First-principles data

clean W(110), (cyclopentadienyl)tris(dimethylamido)hafnium adsorbed on a full inhibitor layer of butanethiol (bound by BuSH → C4H9* + S* + ½ H2; 2.7 per nm²), in-plane cell area 1.48 nm², pressure of the gas 10 Pa / transition-state theory on r²SCAN+rVV10 (remark: not checked against measurements; with estimated vibrations) / lg θeq for molecular adsorption at 250 °C, with no reactions considered: -7.3
clean Mo(110), tetrakis(dimethylamido)molybdenum adsorbed on a full inhibitor layer of acetic acid (bound by AcOH → C2H3O* + O* + ½ H2; 3.9 per nm²), less one molecule per cell,, in-plane cell area 1.54 nm², pressure of the gas 10 Pa / transition-state theory on rev-vdW-DF2//r²SCAN+rVV10 (remark: not checked against measurements; each molecule is taken to wait as the bound ion; its electronic state is in doubt; the adsorbed precursor is ionized, so this holds only at about one per cell; with estimated vibrations) / lg θeq for molecular adsorption at 250 °C, with no reactions considered: -1.7
bare TiN(100), tricarbonyl(trimethylenemethane)ruthenium adsorbed on a full inhibitor layer of 1-hexyne (bound by BuCCH → C6H9* + ½ H2; 5.6 per nm²), 1.78 nm² cell, gas at 10 Pa / transition-state theory on rev-vdW-DF2//r²SCAN+rVV10 (remark: not checked against measurements; its electronic state is in doubt; with estimated vibrations) / lg θeq for molecular adsorption at 250 °C, with no reactions considered: -11.1
amorphous SiO2 with 4.1 F per nm², tricarbonyl(trimethylenemethane)ruthenium adsorbed, 1.45 nm² cell, gas at 10 Pa / transition-state theory on HSE06-D3(BJ)//r²SCAN+rVV10 (remark: not checked against measurements; one patch of a glass that a learned potential made; the slab has a lower form) / lg θeq for molecular adsorption at 250 °C, with no reactions considered: -6.7
amorphous HfO2 surface with an OH density of 6.7 nm⁻², (diethylamino)trimethylsilane adsorbed, in-plane cell area 1.19 nm², pressure of the gas 10 Pa / transition-state theory on r²SCAN+rVV10 (remark: not checked against measurements; one patch of a glass that a learned potential made) / lg θeq for molecular adsorption at 250 °C, with no reactions considered: -5.3
amorphous Si3N4 with 4.3 NH2 and 4.3 NH per nm², HfCl4 adsorbed on a full inhibitor layer of 1,2-ethanedithiol (bound by ethanedithiol + NH2* → C2H5S2* + NH3; 3.4 per nm²), less one molecule per cell,, 1.16 nm² cell, gas at 10 Pa / transition-state theory on optB88-vdW//r²SCAN+rVV10 (remark: not checked against measurements; one patch of a glass that a learned potential made; the reference layer relaxed to a lower form; the slab has a lower form; with estimated vibrations) / lg θeq for molecular adsorption at 250 °C, with no reactions considered: -2.0
clean Ru(0001), bis(cyclopentadienyl)ruthenium adsorbed on a full inhibitor layer of (dimethylamino)trimethylsilane (bound by SiMe3(NMe2) → SiC5H14N* + ½ H2; 1.9 per nm²), in-plane cell area 1.57 nm², pressure of the gas 10 Pa / transition-state theory on rev-vdW-DF2//r²SCAN+rVV10 (remark: not checked against measurements; with estimated vibrations) / lg θeq for molecular adsorption at 250 °C, with no reactions considered: -8.6
clean Cu(111), tricarbonyl(trimethylenemethane)ruthenium adsorbed on a full inhibitor layer of 1-octanethiol (bound by OctSH → C8H17S* + ½ H2; 6.1 per nm²), less one molecule per cell,, in-plane cell area 1.48 nm², pressure of the gas 10 Pa / transition-state theory on optB88-vdW//r²SCAN+rVV10 (remark: not checked against measurements; with estimated vibrations) / lg θeq for molecular adsorption at 250 °C, with no reactions considered: -6.9
amorphous Al2O3 surface with an OH density of 7.2 nm⁻², Mo(CO)6 adsorbed on a full inhibitor layer of butyl(dimethylamino)dimethylsilane (bound by SiMe2(nBu)(NMe2) + H* → SiC6H15* + C2H7N; 2.7 per nm²), in-plane cell area 1.11 nm², pressure of the gas 10 Pa / transition-state theory on optB88-vdW//r²SCAN+rVV10 (remark: not checked against measurements; one patch of a glass that a learned potential made; the slab has a lower form; with estimated vibrations) / lg θeq for molecular adsorption at 250 °C, with no reactions considered: -7.1
amorphous TiO2 with 4.1 OH per nm², tetrakis(dimethylamido)titanium adsorbed on a full inhibitor layer of (dimethylamino)trimethylsilane (bound by SiMe3(NMe2) + H* → SiC3H9* + C2H7N; 3.4 per nm²), 1.46 nm² cell, gas at 10 Pa / transition-state theory on HSE06-D3(BJ)//r²SCAN+rVV10 (remark: not checked against measurements; one patch of a glass that a learned potential made; with estimated vibrations) / lg θeq for molecular adsorption at 250 °C, with no reactions considered: -8.9